Simulation summary

compound  case  functional  remark  Mg 2p3/2 binding energy (referenced to the vacuum level of the adsorbate-free surface, calibrated to one measured line) [eV]
hydroxylated MgO(111) (13.1 bridging OH/nm²)  Mg atom (in C5H5Mg; bonded to 5 C, and to 3 O of the surface) of the adsorbed product of the step O-H* + MgCp2 → O-Mg(C5H5)* + CpH, surface coverage 1.09 nm⁻²  r2SCAN ΔSCF on r2SCAN+rVV10 geometries  its lab check passed, but had no case like this; its calibration, in a metal, may not carry over; the product may have lower forms  52.72
α-cristobalite SiO2(101) with 4.9 single silanols per nm²  Mg atom (in C16H36MgN4; bonded to 2 N, and to 2 O of the surface) of reacted bis(N,N'-diisopropylacetamidinato)magnesium (turned into C16H36MgN4 (with H2 from the slab, on O)), coverage 0.61 per nm²  HSE06 ΔSCF on r2SCAN+rVV10 geometries  its lab check passed, but had no case like this; its calibration, in a metal, may not carry over; other products may be lower  55.88